First-principles data

We ran r²SCAN+U on Ni2MnV3P6O24 [P1, #1] and found that its energy of formation is -2.33 eV per atom. We ran r2SCAN meta-GGA on NaTlW2O8 [P2/c] and found that its energy of formation is -2.03 eV per atom. We ran r2SCAN meta-GGA on CsBC3ClF9 [P213] and found that its energy of formation is -1.82 eV per atom. We ran r2SCAN meta-GGA on Zn2Sr2AsP2 [C2/m, #12] and found that its energy of formation is -0.95 eV per atom.